According to DFT (PBE), a Si-for-Al substitution (next to 4 Ag and 8 Al) in tetragonal AgAl3 (P4/mmm) (4.17% Si-doped, under -1% (001) epitaxial strain) has an electronic DOS in a window of about ±0.4 eV centered on the Fermi energy of 0.312 states/eV per atom.

At the LAK level, a neutral Si antisite on the Co site in cubic Co3NiSi8 (Pm-3m) (24 atoms/cell) shows an electronic DOS in a window of about ±0.4 eV centered on the Fermi energy of 0.210 states/eV per atom.

At the optB88-vdW level, hexagonal C3Mo2W (P-6m2) shows an electronic DOS in a window of about ±0.4 eV centered on the Fermi energy of 0.218 states/eV per atom.

According to DFT (PBE), a neutral B interstitial in Li11Mg (P-6m2) (48-atom cell) has an electronic DOS in a window of about ±0.4 eV centered on the Fermi energy of 0.427 states/eV per atom.

At the DFT (PBE) level, an Au-for-Ir substitution in tetragonal AlCu6Ir (P4/mmm) (on 1 of 4 sublattice sites) shows an electronic DOS in a window of about ±0.4 eV centered on the Fermi energy of 0.368 states/eV per atom.

At the DFT (PBEsol) level, a neutral Al vacancy defect (8-fold site) in tetragonal Al5Cu4Ir (P4/m) (30 atoms/cell) shows an electronic DOS in a window of about ±0.4 eV centered on the Fermi energy of 0.272 states/eV per atom.

At the optB86b-vdW level, PdTa2Se5 (Cmcm) shows an electronic DOS in a window of about ±0.4 eV centered on the Fermi energy of 0.256 states/eV per atom.

According to DFT (PBE), hexagonal CuNi (P-6m2) (remark: doubtful) has an electronic DOS in a window of about ±0.4 eV centered on the Fermi energy of 0.972 states/eV per atom and an electron spin polarization in an energy window around EF of -13.74 %.